Computed values

crystal	case	method	remark	initial-state contribution to the O 1s binding energy shift from the average over O atoms in the defect-free film [eV]	initial-state contribution to the O 1s binding energy shift, referenced to the same atom with no defect present [eV]
InGaZnO4 in the amorphous state	O atom (bonded to 4 Zn; 2.86 Å from the defect) at an O vacancy holding one H (charge -1; as H on metal; the missing O was bonded to 1 In, 1 Ga and 1 Zn; nearest metals Ga at 1.4 Å, In at 1.7 Å, Zn at 2.2 Å, Zn at 3.3 Å and In at 3.5 Å)	DFT-r2SCAN	not checked against measurements; a learned potential made the glass; metals trap two of the electrons, and in HSE06 such forms are almost never as stable as charge +1; without the cell's charged background, about 0.2 eV higher per unit of positive charge; with the core hole its sign may differ	0.24	0.45